r2SCAN+rVV10 run on clean Si(111)-2×2 with adatoms, reaction NH3(g) → NH2* + H* (dissociative adsorption; NH2 goes to the Si adatom and H to the Si rest atom) at an adatom and the nearest rest atom (bare Si and bare Si), A_cell = 1.54 nm² (remark: not checked against measurements; the surface has already gained unpaired spins) finished: reactant adsorption energy (negative if bound) = -0.98 eV
RPBE//r2SCAN+rVV10 run on hydroxylated (101) surface of α-cristobalite SiO2, 4.9 OH nm⁻², all single silanols, reaction O-Mo(NtBu)2(NMe2)* + NH3 → O-Mo(NtBu)2(NH2)* + HNMe2 (co-reactant's ligand exchange; following O-H* + Mo(NtBu)2(NMe2)2 → O-Mo(NtBu)2(NMe2)* + HNMe2; the grafted Mo is bonded to one O of the surface), in-plane supercell area 1.63 nm² (remark: not checked against measurements) finished: adsorption energy before reaction (negative if bound) = -0.31 eV, E(separated products) − E(separated reactants) = 0.14 eV, overall reaction energy at the best site found, separated reactants to separated products = 0.02 eV, energy of reaction from isolated reactants to adsorbed products, before any product desorbs = 0.69 eV, desorption energy of the volatile product = -0.55 eV
rev-vdW-DF2//r2SCAN+rVV10 run on Si0.5Ge0.5(100)-(2×1), with one H on each dimer atom, etch step (*Ge)(*GeH)(*Si)SiH + Cl2(g) → (*Ge)(*Si)SiHCl + *GeHCl (Cl2 breaking the Si-Ge dimer bond), at a site where one Si atom starts bonded to H at 1.49, Si at 2.36, Ge at 2.40, Ge at 2.45 Å, 1.22 nm² cell (remark: not checked against measurements; one random arrangement of the alloy) finished: adsorption energy before reaction (negative if bound) = -0.26 eV, ΔE from the separated reactants to the product = -3.03 eV
HSE06-D3(BJ)//r2SCAN+rVV10 with a CCSD(T) cluster correction run on β-Si3N4(0001) surface with 6.0 NH2 groups and 6.0 NH groups per nm², etch step (*N)2(*NH)Si(OCH3) + H2O(g) → (*N)2Si(OCH3)(OH)···*NH2 (H2O adding across the Si-N back bond (to *NH)), A_cell = 1.50 nm² (remark: not checked against measurements) finished: reactant adsorption energy (negative if bound) = -0.45 eV, reaction energy ΔE_r (product relative to isolated reactants) = 0.92 eV